DFT results

CsRbO in No. 216 / DFT-PBE / ΔE_f -0.88 eV per atom